Calculated properties

silicon nitride Si-N hydrolysis (aqueous, H2PO4⁻-assisted, cluster model SiF3-NHSiH3), explicit solvation by 3 further H2O, 1 mol dm⁻³ etchant, by an associative mechanism by PBE0-D3(BJ)/SMD//B3LYP-D4 (remark: this method missed its lab check; ωB97M-V's Si-N barriers are far below those from measured etch rates) -> Gibbs free energy of activation ΔG‡ at 25 °C for the greatest climb from the reactants or any previously reached minimum 43.5 kJ mol⁻¹, log10(k_Eyring/s⁻¹) per bond at 25 °C with 1 mol/L etchant 5.2
aqueous cleavage of the Al-F bond of [AlF(H2O)4-F]⁺ by F⁻, plus 3 explicit H2O, etchant conc. 1 M, route beginning with attachment of the incoming group to the metal by PBE0-D3(BJ)/SMD//B3LYP-D4 (remark: this method missed its lab check; ωB97M-V's barriers on metals are below measured ones) -> Gibbs free energy of activation ΔG‡ at 25 °C for the greatest climb from the reactants or any previously reached minimum 58.4 kJ mol⁻¹, log10(k_Eyring/s⁻¹) per bond at 25 °C with 1 mol/L etchant 2.6